Calculated properties

| compound | space group | case | theory | remark | substitution energy [eV] |
|---|---|---|---|---|---|
| Cu4Ti3 | I4/mmm, #139 | W dopant on a Ti site (W_Ti) (10-fold site), 1 in every 15 substituted | HSE06 | - | 2.0 |
| AsC2InTa4 | P-6m2, #187 | Sb dopant on an As site (Sb_As), 1 in every 4 substituted | PBEsol | - | 1.7 |
| Ba5V5O14 | P-3m1 | P substituting for V (site 2 of 3), 1 in 5 | r²SCAN | - | 2.9 |
| Fe2Ge7Y3 | P2/m, #10 | Sb dopant on a Ge site (Sb_Ge) (site 4 of 4), 1 in every 14 substituted | mBEEF | doubtful: it includes the strain energy of another functional's geometry | 0.3 |
| AsIn6NP4 | P3m1, #156 | Ge dopant on an In site (Ge_In) (site 2 of 6), 1 in every 18 substituted | vdW-DF3-opt2 | doubtful: it includes the strain energy of another functional's geometry | 0.6 |
| AsSn4Te7 | P-3m1, #164 | P dopant on a Te site (P_Te) (site 4 of 4), 1 in every 21 substituted | r²SCAN | doubtful: it includes the strain energy of another functional's geometry | 0.7 |
| Mg3NiO4 | Pm-3m, #221 | Pd dopant on a Ni site (Pd_Ni), 1 in every 8 substituted | HSE06 | - | 3.1 |
| HgZnSeTe | P-4m2 | Au substituting for Zn (next to 4 Se), 1 in 8 | r2SCAN+D3(BJ)-ATM | - | 2.2 |